First-principles data

monoclinic Zn2CdSe3 in Cc, neutral V_Cd, in the cadmium-rich limit by r2SCAN+rVV10 → formation energy 3.6 eV
orthorhombic Co3Mn2Si in Cmmm, neutral V_Co, in the cobalt-rich limit by r2SCAN → formation energy 1.8 eV
tetragonal GaHg2AgTe4 in I-42m, neutral V_Ga, in the gallium-rich limit by r2SCAN+rVV10 → formation energy 2.3 eV
MgCdSe2 in Pna21, neutral Cd vacancy, Cd-rich by r2SCAN → formation energy 4.3 eV
AgZn2InTe4 in I-4, neutral Ag vacancy, Ag-rich by r2SCAN+rVV10 → formation energy 0.7 eV
cubic perovskite strontium stannate, neutral V_O, in the oxygen-rich limit by r2SCAN → formation energy 4.3 eV
cubic bismuth orthosilicate in I-43d, neutral V_O, in the oxygen-rich limit by r2SCAN → formation energy 5.0 eV
tetragonal Au3K7O2 in I4/mmm, neutral V_K, in the potassium-rich limit by r2SCAN → formation energy 1.9 eV
stannite copper zinc silicon sulfide, neutral V_Cu, in the copper-rich limit by r2SCAN → formation energy 0.5 eV
Zr4C3N in R-3m, neutral N vacancy, N-rich by r2SCAN → formation energy 3.3 eV
monoclinic Bi2BaO4 in C2/m, neutral V_O, in the oxygen-rich limit by r2SCAN → formation energy 3.6 eV
triclinic V7P6O24 in P-1, neutral v_V, in the vanadium-rich limit by r2SCAN+U → formation energy 2.5 eV
orthorhombic CdBa2As2 in Cmc2_1, neutral V_Cd, in the cadmium-rich limit by r2SCAN → formation energy 2.1 eV
monoclinic nickel tungstate in P2/c, neutral V_O, in the oxygen-rich limit by r2SCAN+U → formation energy 5.3 eV
tetragonal ZnCdMg2Se4 in I-42m, neutral V_Se, in the selenium-rich limit by r2SCAN+rVV10 → formation energy 3.7 eV
orthorhombic SnLa3N2 in Pmmn, neutral V_N, in the nitrogen-rich limit by r2SCAN → formation energy 1.2 eV
trigonal SnBa2Te3 in P-3m1, neutral V_Sn, in the tin-rich limit by r2SCAN+rVV10 → formation energy 2.3 eV
β-indium monoselenide, neutral V_In, in the indium-rich limit by r2SCAN → formation energy 2.8 eV
hexagonal InRhLa in P-62m, neutral V_La, in the lanthanum-rich limit by r2SCAN → formation energy 3.4 eV
orthorhombic Ir3Ru5 in Pmm2, neutral V_Ir, in the iridium-rich limit by r2SCAN → formation energy 1.7 eV
HoIrCu in Imma, neutral Cu vacancy, Cu-rich by r2SCAN → formation energy 1.7 eV
ZrTi3O8 in Cmmm, neutral O vacancy, O-rich by r2SCAN+U → formation energy 5.0 eV
Sc3VO6 in R-3, neutral O vacancy, O-rich by r2SCAN → formation energy 6.4 eV
tetragonal CdCuAgSiTe4 in I-4, neutral V_Cu, in the copper-rich limit by r2SCAN+rVV10 → formation energy 0.1 eV